| formula | space group | theory | calculated density [g/cc] | energy above the convex hull of competing phases [meV per atom] | energy of cohesion [eV per atom] | total density of states (TDOS) at EF [per eV per atom] |
|---|---|---|---|---|---|---|
| monoclinic ScWB4 | P2/m | DFT (r2SCAN) | 7.61 | 120 | 6.72 | 0.05 |